DFT results

compound, symmetry, system, theory, remark, result, experiment
InTe, P63/mmc, "free-standing 2D crystal, 1 layer", PBE+D3(BJ), -, CBM depth below vacuum 3.86 eV, -
HfZrSn2Si4O16, P-4m2, -, MACE-MPA-0 (machine-learned potential), -, K_0 201 GPa, -
TiO2, P6222, -, PW91, doubtful: it includes the strain energy of another functional's geometry, ΔE_f -3.04 eV/atom, "TiO2 (rutile, P42/mnm): formation enthalpy = -912.7 kJ/mol (298 K)"
wurtzite MgTe, -, under -0.5% of biaxial strain in the (0001) plane, SCAN, -, calculated max. energy gap near E_F 2.969 eV; calculated E_gap (HOMO-LUMO) 2.969 eV, "unstrained MgTe (β, wurtzite, P63mc): band gap = 3.49 eV (direct)"
HfSTe, P3m1, -, LDA, -, DOS within ~0.4 eV of E_F 0.176 states/eV per atom, -
HfZrCN, R3m, -, GGA-PBEsol, -, cell volume per atom 12.1 A^3/atom, -
ZnO, -, "(10-10)-oriented film, about 11 Å thick, with Cd for the outermost Zn", optB88-vdW, -, VBM depth below vacuum 5.31 eV, -
Ta3Nb3C4P2, R32, -, GGA-PBE, -, cell volume per atom 15.3 A^3/atom, -